We ran HSE06 level and multiphonon plus radiative capture, with detailed balance on Ca in GaN and found that its DLTS peak temperature is 321 K.